Computed values

Formula; Symmetry; Method; Mean atomic volume [A^3/atom]
Lu3CuO6; P-1; r2SCAN+U; 12.2